Simulation summary

LAK ΔSCF on r2SCAN geometries predicts that an O atom (bonded to 1 Al at 1.78 Å, 1 Hf at 2.10 Å and 1 Zr at 2.22 Å; bonded to the added Al; 3.7 Å into the orthorhombic Hf0.5Zr0.5O2 from the electrode's outer plane that the polarization points away from) at Al on Zr's site (3.1 Å into the orthorhombic Hf0.5Zr0.5O2 from the electrode's outer plane that the polarization points away from) in a stack of TiN(111)–orthorhombic Hf0.5Zr0.5O2–TiN(111) sandwich structure with its oxygen content raised by 5.6 atoms/nm² (remark: atoms' shifts narrowly missed their lab check; one small model of the interface; the oxide has a head-to-head domain wall; the shift's zero is unsure by a few tenths of an eV) has a core-level O 1s binding-energy shift (relative to the mean line 3 to 5.5 Å from the metal in the orthorhombic Hf0.5Zr0.5O2 without the defect) of -0.29 eV. r2SCAN + harmonic transition-state theory predicts that fluorine diffusing interstitially in vanadium nitride (space group P-6m2, #187) (F onto N site with N pushed out, along the fastest direction, D nearly isotropic) (remark: not checked against measurements; a lower path may have been missed; most of the impurity would be trapped at vacancies, so a measured diffusivity would be lower) has a log10 of the diffusivity in m²/s (100 °C) of -60.0, a log10 of the diffusivity in m²/s (400 °C) of -35.7, a log10 of the diffusivity in m²/s (800 °C) of -24.5, an activation energy of diffusion (Arrhenius slope at 400 °C) of 4.03 eV and a log10 of the diffusion prefactor D0 in m²/s (400 °C) of -5.5. r2SCAN ΔSCF on r2SCAN+rVV10 geometries predicts that a C atom (in C6H20N4Ta; bonded to 3 H and N; one of 6 alike) of the adsorbed product of the step O-Ta(NMe2)4* + NH3 → O-Ta(NH2)(NMe2)3* + HNMe2 (earlier: Ta(NMe2)5 binds at O-H and loses NMe2 as HNMe2) on α-cristobalite SiO2 (101) with silanol number αOH = 4.9 nm⁻² (single silanols) (adsorbed at an areal density of 0.61/nm²) (remark: not checked against measurements; the product may have lower forms) has a core-level C 1s binding-energy shift (relative to C bonded to 3 H and N in gaseous Ta(NMe2)5) of 0.73 eV, an initial-state part of the C 1s shift (relative to C bonded to 3 H and N in gaseous Ta(NMe2)5) of 1.14 eV and a final-state (screening) part of the C 1s shift (relative to C bonded to 3 H and N in gaseous Ta(NMe2)5) of -0.41 eV. RPBE//r2SCAN+rVV10 gives the reaction HF(g) → F(surface) + 1/2 H2(g) on initially bare Au(111), after adsorbing 10.3 F per nm² (0.87 nm² cell) (remark: r2SCAN+rVV10 missed its lab check; a rebuilt layer, which a real surface needn't reach) a mean reaction energy (from zero up to this coverage) of 1.37 eV.